Calculated properties

crystal & space group & case & functional & remark & result \\
\hline
Ge$_{2}$Te$_{3}$ & #62 & - & r²SCAN+rVV10 & - & density of states within about 0.4 eV of the Fermi level 0.130 states/eV per atom \\
Co4CuPt3 & Cm & - & GGA-PBEsol & - & formation energy 0.0 eV per atom \\
PbSi$_{2}$C$_{2}$ & #160 & - & rev-vdW-DF2 & - & volume 15 Å³ per atom \\
SrSc$_{2}$S$_{3}$O & #36 & (001)-plane biaxial strain: +0.75% & HSE & - & longest distance from Sr to its first shell of neighbours 3.169 Å; strain normal to the (001) plane -0.460 % \\
Co$_{2}$Ag$_{2}$Ru & #107 & - & PET-OMat-S (machine-learned potential) & - & bulk modulus 141 GPa \\
BaSrHgSn & #216 & - & PET-OMAD-S (machine-learned potential) & - & shear modulus (Hill average) 19.53 GPa; Young's modulus (Hill average) 48.10 GPa; elastic constant C11 54.69 GPa; elastic constant C12 17.47 GPa; elastic constant C44 20.16 GPa; Poisson's ratio (Hill average) 0.232 \\
TaWCo$_{6}$ & #25 & (001)-plane biaxial strain: +2% & PET-OMat-S (machine-learned potential) & - & volume 12 Å³ per atom \\
TaSe$_{5}$ & #63 & (100)-plane biaxial strain: -1% & rVV10 & - & density of states within about 0.4 eV of the Fermi level 0.413 states/eV per atom; energy relative to the unstrained cell 0.985 meV/atom; mean in-plane stress, positive in tension -0.648 GPa \\
Ca2MnO3Br & P4/nmm & - & DFT-LDA & not the ground state & net magnetic moment 0.6 μB per atom \\
HfNbTaTiC4 & P-1 & -0.8% biaxial strain in the (100) plane & PET-MAD-S 1.6 (machine-learned potential) & - & volume 11 Å³ per atom \\
Ru$_{7}$RhNi$_{2}$ & #156 & - & GGA-PBEsol & - & volume 13 Å³ per atom \\
Ta3Ir4Ag & P4/mmm & - & N12-SX & - & calculated band gap 0.0 eV \\
BaSc$_{2}$Te$_{4}$O$_{12}$ & #2 & uniaxial strain ∥ [100]: -3.6%, transverse dimensions constant & sX-LDA & - & onset of strong absorption (10 per μm) 4.752 eV; reflectance at 589 nm 11.13 %; refractive index at 589 nm 2.001; extinction coefficient at 589 nm 0.000; refractive index at 193 nm 2.375; extinction coefficient at 193 nm 0.856 \\
NiCrSb$_{2}$ & #194 & - & r²SCAN & not the ground state & transverse speed of sound in a polycrystal 2.133 km/s; elastic Debye temperature 261.6 K \\
Sc$_{2}$ZrAs$_{3}$ & #139 & - & SCAN+rVV10 & - & calculated band gap 0.0 eV \\
Pb$_{3}$Zn$_{3}$Se$_{5}$Te & #156 & - & DFT-LDA & - & formation energy -0.3 eV per atom \\